According to r2SCAN meta-GGA, Mo15Se19 (R-3c, #167) has a bulk resistivity times mean free path along the axis where the product is largest of 174 ×10⁻¹⁶ Ω m².
According to r2SCAN meta-GGA, Sc2FeCu (P4/mmm, #123) has a bulk resistivity times mean free path along the axis where the product is largest of 11.4 ×10⁻¹⁶ Ω m² and a transport spin polarization of 45 %.
At the r2SCAN meta-GGA level, Fe3RhPd2 (Cmmm) shows a bulk resistivity times mean free path along the axis where the product is largest of 11.0 ×10⁻¹⁶ Ω m² and a transport spin polarization of 42 %.
At the r2SCAN meta-GGA level, Cr4ZnC2P (P-6m2) shows a bulk resistivity times mean free path along the axis where the product is largest of 194 ×10⁻¹⁶ Ω m².
At the r2SCAN meta-GGA level, Sc2V2Ge2N (I4/mmm) shows a bulk resistivity times mean free path along the axis where the product is largest of 53.9 ×10⁻¹⁶ Ω m².
At the r2SCAN meta-GGA level, Mn2Pd8Al (C2/m, #12) shows a bulk resistivity times mean free path along the axis where the product is largest of 25.0 ×10⁻¹⁶ Ω m².
According to r2SCAN meta-GGA, Zr3Co8Pt (R3m, #160) has a bulk resistivity times mean free path along the axis where the product is largest of 26.2 ×10⁻¹⁶ Ω m² and a transport spin polarization of 69 %.
According to r2SCAN meta-GGA, Ti12TaSn3 (Pmmm, #47) has a bulk resistivity times mean free path along the axis where the product is largest of 32.7 ×10⁻¹⁶ Ω m² and a transport spin polarization of 27 %.